At the rev-vdW-DF2 on r2SCAN+rVV10 geometries level, one Nb atom on free-standing monolayer 1H-MoS2 with a 21.8° tilt boundary of pentagons and heptagons, with S-S bonds (remark: the same calculation in r2SCAN+rVV10 missed its lab check) shows a −ΔE_ads at the most stable site, relative to the free atom of 8.99 eV and a lowest-energy-site energy with respect to an adatom on the pristine monolayer of -6.02 eV.

According to LAK on r2SCAN geometries, a Ga atom (bonded to 4 O at 1.84 to 1.88 Å) in a-Ga-Zn-O (cation ratio Ga:Zn = 2:1) (melt-quench model no. 1, without defects) (remark: such values missed their lab check; a learned potential made the glass) has a ⁷¹Ga quadrupolar coupling constant C_Q of -5.9 MHz.